compound; symmetry; theory; remark; energy of mixing from MgZnTe2 and CdZnTe2 in the I-42d structure [meV/atom]
ordered Mg0.25Cd0.25Zn0.5Te; I-4, tetragonal; HSE06 hybrid DFT; doubtful: it includes the strain energy of another functional's geometry; 0.105